Calculated properties

interstitial O at the B20 CoSi(001)/Ti-terminated TiN(111) interface, Γ = 1/1.15 atoms/nm², 6:15 interface supercell, twisted by 0°, TiN lattice strained 1.5% and -2.4%
functional: RPBE
remark: not checked against measurements; an idealized interface, with no sites tried inside the TiN; the interface was relaxed in a higher electronic state
segregation energy from an interstitial site in bulk CoSi (negative if bound) (most stable site): -3.76 eV

interstitial H at the coincidence interface of B20 CoSi(001) with Ti(0001), one solute atom per 1.15 nm², matched at 6:15 surface cells, rotated by 0°, Ti strained by 3.4% and -0.5%
functional: DFT-PBEsol
remark: not checked against measurements; an idealized interface, with no sites tried inside the Ti; the partner has distorted; the interface was relaxed in a higher electronic state
segregation energy from an interstitial site in bulk CoSi (negative if bound) (most stable site): -1.48 eV

interstitial C at the coincidence interface of B20 CoSi(001) with Ta-terminated WC-type TaN(0001), Γ = 1/1.54 atoms/nm², 8:21 interface supercell, twisted by 0°, TaN lattice strained -0.5% and -1.5%
functional: DFT-PBEsol
remark: not checked against measurements; an idealized interface, with no sites tried inside the TaN; the interface was relaxed in a higher electronic state
segregation energy from an interstitial site in bulk CoSi (negative if bound) (most stable site): -3.83 eV